bare C54-TiSi2(001), surface Ti atom (bonded to 7 Si, and to O of the adsorbate; level with the adsorbate-free surface's top heavy atom) beside intact adsorbed HCHO, coverage 0.64 per nm² | r2SCAN+rVV10 (remark: the thin slab distorts; the surface is metastable, as it has a lower form) | minimum Ti–Si bond length: 2.56 angstrom | max. Ti-Si bond distance: 2.96 angstrom | Ti–O(ads) bond length: 2.24 angstrom
bare, distorted (100) surface of cubic TaN, Cl atom (bonded to Ta of the surface) of reacted InCl3 (split into Cl2In (on Ta) and Cl (on Ta)), coverage = 0.65/nm2 | RPBE ΔSCF on r2SCAN+rVV10 geometries (remark: its lab check passed, but had no case like this; the thin slab distorts; the surface is metastable, as it has a lower form; the slab is probably too thin, so it may be 0.4 eV off; other products may be lower) | EB(Cl 2p3/2) (EF = 0, calibrated to one experimental line): 198.41 eV